First-principles data

LaMo2O6 in P21 by r²SCAN+U -> 2p-projected electron count per O site in the occupied bands 4.8, oxygen 2p band centre (filled states only, valence band top at zero) -3.79 eV
Au2InAl2 in P63/mmc by r2SCAN -> 5d-projected electron count per Au site in the occupied bands 9.5, normalized first moment of the occupied Au 5d projected density of states about E_F -5.73 eV, 5s-projected electron count per In site in the occupied bands 1.3, normalized first moment of the occupied In 5s projected density of states about E_F -5.42 eV, 5p-projected electron count per In site in the occupied bands 2.2, normalized first moment of the occupied In 5p projected density of states about E_F -3.34 eV
Ba3Zn2In3 in C2/m by r2SCAN -> 5p-projected electron count per Ba site in the occupied bands 6.0, normalized first moment of the occupied Ba 5p projected density of states about E_F -14.14 eV, 3d-projected electron count per Zn site in the occupied bands 10, normalized first moment of the occupied Zn 3d projected density of states about E_F -7.51 eV, 5s-projected electron count per In site in the occupied bands 1.7, normalized first moment of the occupied In 5s projected density of states about E_F -5.06 eV
V₄Fe₅Al in P4/mmm, No. 123 by r2SCAN -> 3d-projected electron count per V site in the occupied bands 3.9, normalized first moment of the occupied V 3d projected density of states about E_F -2.48 eV, 3d-projected electron count per Fe site in the occupied bands 6.8, normalized first moment of the occupied Fe 3d projected density of states about E_F -2.66 eV, 3p-projected electron count per Al site in the occupied bands 2.5, normalized first moment of the occupied Al 3p projected density of states about E_F -3.95 eV
Hf₃Zr₃AlBi₂ in P6̄2m, No. 189 by r2SCAN -> 6s-projected electron count per Bi site in the occupied bands 1.6, normalized first moment of the occupied Bi 6s projected density of states about E_F -11.89 eV, 6p-projected electron count per Bi site in the occupied bands 3.7, normalized first moment of the occupied Bi 6p projected density of states about E_F -3.58 eV
LiBiMnF₆ in P3̄1c, No. 163 by r²SCAN+U -> 2p-projected electron count per F site in the occupied bands 5.7, fluorine 2p band centre (filled states only, valence band top at zero) -4.34 eV
BaAu₃GaAl in Cmcm, No. 63 by r2SCAN -> 4p-projected electron count per Ga site in the occupied bands 2.6, normalized first moment of the occupied Ga 4p projected density of states about E_F -3.25 eV, 3p-projected electron count per Al site in the occupied bands 2.5, normalized first moment of the occupied Al 3p projected density of states about E_F -3.33 eV
Mg₅InSn₃ in P6₃/mcm, No. 193 by r2SCAN -> 5s-projected electron count per In site in the occupied bands 1.6, normalized first moment of the occupied In 5s projected density of states about E_F -5.02 eV, 5p-projected electron count per In site in the occupied bands 2.3, normalized first moment of the occupied In 5p projected density of states about E_F -3.69 eV, 5s-projected electron count per Sn site in the occupied bands 1.8, normalized first moment of the occupied Sn 5s projected density of states about E_F -7.31 eV
Zn₄MnS₅ in Cm, No. 8 by r2SCAN -> 3d-projected electron count per Zn site in the occupied bands 10, zinc 3d band centre (filled states only, valence band top at zero) -6.32 eV, 3d-projected electron count per Mn site in the occupied bands 5.3, manganese 3d band centre (filled states only, valence band top at zero) -2.24 eV, 3p-projected electron count per S site in the occupied bands 5.2, sulfur 3p band centre (filled states only, valence band top at zero) -2.79 eV
Rb₃Ag₂CeCl₉ in P3̄m1, No. 164 by r²SCAN+rVV10 -> 4p-projected electron count per Rb site in the occupied bands 6.0, rubidium 4p band centre (filled states only, valence band top at zero) -10.46 eV, 4d-projected electron count per Ag site in the occupied bands 9.8, silver 4d band centre (filled states only, valence band top at zero) -2.45 eV, 5d-projected electron count per Ce site in the occupied bands 2.0, 4f-projected electron count per Ce site in the occupied bands 1.0
Na2LiScF6 in P21/c by r2SCAN -> 3d-projected electron count per Sc site in the occupied bands 1.1, scandium 3d band centre (filled states only, valence band top at zero) -1.69 eV, 2p-projected electron count per F site in the occupied bands 5.7, fluorine 2p band centre (filled states only, valence band top at zero) -0.94 eV
AgCuSnSe₄ in Imma, No. 74 by r2SCAN -> 4d-projected electron count per Ag site in the occupied bands 9.7, normalized first moment of the occupied Ag 4d projected density of states about E_F -3.90 eV, 3d-projected electron count per Cu site in the occupied bands 9.5, normalized first moment of the occupied Cu 3d projected density of states about E_F -3.07 eV, 5s-projected electron count per Sn site in the occupied bands 1.3, normalized first moment of the occupied Sn 5s projected density of states about E_F -7.94 eV
K₂RuTe₃O₁₂ in R3̄m, No. 166 by r2SCAN -> 3p-projected electron count per K site in the occupied bands 6.0, potassium 3p band centre (filled states only, valence band top at zero) -12.89 eV, 4d-projected electron count per Ru site in the occupied bands 5.8, ruthenium 4d band centre (filled states only, valence band top at zero) -3.45 eV, 5s-projected electron count per Te site in the occupied bands 0.7, tellurium 5s band centre (filled states only, valence band top at zero) -11.11 eV
Y2TiPt2In3 in Amm2 by r2SCAN -> 4d-projected electron count per Y site in the occupied bands 2.1, normalized first moment of the occupied Y 4d projected density of states about E_F -2.63 eV, 3d-projected electron count per Ti site in the occupied bands 2.7, normalized first moment of the occupied Ti 3d projected density of states about E_F -2.03 eV, 5d-projected electron count per Pt site in the occupied bands 8.9, normalized first moment of the occupied Pt 5d projected density of states about E_F -3.75 eV
Na3Pd3In2 in P-62m by r2SCAN -> 4d-projected electron count per Pd site in the occupied bands 9.5, normalized first moment of the occupied Pd 4d projected density of states about E_F -2.74 eV, 5s-projected electron count per In site in the occupied bands 1.2, normalized first moment of the occupied In 5s projected density of states about E_F -5.98 eV, 5p-projected electron count per In site in the occupied bands 2.3, normalized first moment of the occupied In 5p projected density of states about E_F -2.91 eV
Sc₅RhZn₄ in P4/mmm, No. 123 by r2SCAN -> 3d-projected electron count per Sc site in the occupied bands 2.1, normalized first moment of the occupied Sc 3d projected density of states about E_F -1.77 eV, 4d-projected electron count per Rh site in the occupied bands 8.5, normalized first moment of the occupied Rh 4d projected density of states about E_F -2.88 eV, 3d-projected electron count per Zn site in the occupied bands 9.9, normalized first moment of the occupied Zn 3d projected density of states about E_F -7.25 eV
YNiBN in P4/nmm, No. 129 by r2SCAN -> 2p-projected electron count per N site in the occupied bands 4.1, normalized first moment of the occupied N 2p projected density of states about E_F -4.84 eV
LaMg2InGa in I4mm by r2SCAN -> 5p-projected electron count per In site in the occupied bands 2.9, normalized first moment of the occupied In 5p projected density of states about E_F -1.97 eV, 4s-projected electron count per Ga site in the occupied bands 1.3, normalized first moment of the occupied Ga 4s projected density of states about E_F -6.41 eV, 4p-projected electron count per Ga site in the occupied bands 3.0, normalized first moment of the occupied Ga 4p projected density of states about E_F -1.93 eV
HfFeAs in Pnma by r2SCAN -> 4p-projected electron count per As site in the occupied bands 3.8, normalized first moment of the occupied As 4p projected density of states about E_F -5.18 eV
La₂Cr₃O₁₂ in Fddd, No. 70 by r2SCAN -> 2p-projected electron count per O site in the occupied bands 4.6, oxygen 2p band centre (filled states only, valence band top at zero) -1.98 eV
Ni3Pt in Pnma by r2SCAN -> 3d-projected electron count per Ni site in the occupied bands 8.8, normalized first moment of the occupied Ni 3d projected density of states about E_F -2.21 eV, 5d-projected electron count per Pt site in the occupied bands 9.0, normalized first moment of the occupied Pt 5d projected density of states about E_F -4.08 eV
Fe₁₃Ir₃ in Amm2, No. 38 by r2SCAN -> 3d-projected electron count per Fe site in the occupied bands 6.7, normalized first moment of the occupied Fe 3d projected density of states about E_F -2.63 eV, 5d-projected electron count per Ir site in the occupied bands 8.0, normalized first moment of the occupied Ir 5d projected density of states about E_F -3.49 eV
TiV₂Sn in Ama2, No. 40 by r2SCAN -> 3d-projected electron count per Ti site in the occupied bands 3.0, normalized first moment of the occupied Ti 3d projected density of states about E_F -1.59 eV, 3d-projected electron count per V site in the occupied bands 4.0, normalized first moment of the occupied V 3d projected density of states about E_F -1.56 eV, 5s-projected electron count per Sn site in the occupied bands 1.3, normalized first moment of the occupied Sn 5s projected density of states about E_F -8.57 eV
Nb3InC in Cmcm by r2SCAN -> 2p-projected electron count per C site in the occupied bands 3.1, normalized first moment of the occupied C 2p projected density of states about E_F -4.53 eV